When RuBaK₂O₄ (space group I-4m2) is calculated with HSE06, the calculated bandgap is 1.48 eV.